{"formula": "ordered MgGe0.5Si0.5N2", "sg": "Pc", "case": "+1.6% uniaxial strain along [100]", "xc": "PET-MAD-S 1.6+D3(BJ) (machine-learned potential)", "V/N [A^3/atom]": 11.2}